TiRuNiAl in P4mm, (110) surface, 6.5 Å film
functional: LDA
calculated band gap: 0.0 eV

TaNbRu5Co in Immm
functional: RPBE
DOS near EF (about ±0.4 eV): 1.125 states/eV per atom

YScCl6 in R3
functional: PET-OMAD-S+D3(BJ) (machine-learned potential)
elastic constant C44: 5.69 GPa
Poisson's ratio (Hill): 0.277

ordered MgS0.5Se0.5 in R3m, In_Mg (next to 3 S and 1 Se), 1 out of 14
functional: GGA-PBEsol
total spin moment ms of the cell: 0.923 μB
largest single-site spin moment (m_max): 0.238 μB

WSiC2 in P3m1, neutral Si_W (site 2 of 3), 48 atoms/cell
functional: GGA-PBE
DOS near EF (about ±0.4 eV): 0.360 states/eV per atom

CaI2 in Pnnm
functional: LDA
calculated max. energy gap near EF: 3.314 eV
calculated gap between the highest occupied and lowest unoccupied levels: 3.314 eV
expt.: CaI2 (P-3m1): band gap 6.0 eV

ordered GaTe0.25Se0.25S0.5 in P3m1
functional: optB88-vdW
cell volume per atom: 25 Å³/atom

Hf2ZrS6 in P-3m1, As substituting for S (site 1 of 3), 1 in 24
functional: r²SCAN+D3(BJ)-ATM
ΔE_sub: 3.0 eV